First-principles data

RbKNb₂O₆ in #38, superlattice period 1 + 1 | DFT (r2SCAN) | volume: 13 Å³/atom
yttrium diselenide in #71 | DFT (PBEsol) | volume: 24 Å³/atom